| formula | space group | system | theory | remark | computed band gap Eg [eV] | measured |
|---|---|---|---|---|---|---|
| monoclinic Zr₂Fe₂Cu | C2/c, No. 15 | - | PBEsol | - | 0.00 | - |
| cubic Pt₇Cu | Fm3̄m, No. 225 | +3% (001) biaxial strain, out-of-plane dimension fixed | optB88-vdW | - | 0.00 | - |
| rhombohedral Cd₄HgSe₂Te₃ | R3m, No. 160 | uniaxial [112̄0] strain of +2.4% | HSE06 | - | 0.67 | - |
| BaMgF2 | R-3m | - | LDA | - | 0.00 | - |
| monoclinic Nb₈Ni₃Ru | C2/m, No. 12 | - | HISS+SOC | doubtful: it relaxed to a cell whose proportions differ from the given one's by over 8% | 0.00 | - |
| tetragonal Ba₂Sc₂P₂O | I4/mmm, No. 139 | - | BLYP | - | 0.00 | - |
| SrIrNi | Imma | +0.8% uniaxial strain along [100] | HSE12s+SOC | - | 0.00 | - |
| FeGa2 | Fddd | - | HSE06 | - | 0.67 | - |
| Ti2TaAl3 | Cmmm | -2.4% uniaxial strain along [100] | AM05 | - | 0.00 | - |
| orthorhombic MgZnGa₂Al₂O₈ | Imm2, No. 44 | -1.5% (001) biaxial strain, out-of-plane dimension fixed | PBE0 | - | 6.38 | - |
| ilmenite-type ZnTiO3 | R-3 | - | HSEsol | - | 4.76 | band gap = 3.1 eV |
| ScCuSSe | C2/m | - | PBEsol | - | 0.60 | - |
| tetragonal Sc₄Mn₄PbSi₃ | I4mm, No. 107 | non-spin-polarized | HSE06 | - | 0.00 | - |
| trigonal Cs₂YScTe₄ | P3̄m1, No. 164 | - | LDA | - | 0.98 | - |
| orthorhombic Na₂CoSe₂ | Ibam, No. 72 | spin spiral with a rotation angle of 120° | PBEsol | - | 0.00 | - |
| monoclinic Ta₂Ru | C2/m, No. 12 | uniaxial [100] strain of +1.2% | r2SCAN | - | 0.00 | - |